| Compound | Space group | System | Functional | Remark | Result |
|---|---|---|---|---|---|
| aqueous cleavage of the Si-Si bond of SiH2(OH)-SiH2PH2 (a cluster model of phosphorus-doped silicon) by HF | - | explicit solvation by 3 further H2O, 1 mol dm⁻³ etchant, by an associative mechanism | PBE0-D3(BJ)/SMD//B3LYP-D4 | this method missed its lab check | Gibbs free energy barrier at 25 °C (largest rise from the reactants or any preceding minimum) 85.1 kJ/mol; base-10 logarithm of the per-bond Eyring rate in s⁻¹ at 25 °C and an etchant concentration of 1 mol L⁻¹ -2.1 |
| NiSi2 | Fm-3m | free-standing 1.05 nm diameter [100] nanowire, 36 atoms per repeat, as Ni12Si24, 300 K, current along the wire | PBEsol on rescaled r2SCAN geometries | not checked against measurements | ballistic conductance Gb 5.30 G₀; ballistic conductance per unit area 0.471 ×10¹⁵ S/m²; bulk-normalized ballistic conductance per area 0.853; bulk-normalized conductivity (CRTA, same τ as bulk) 0.534 |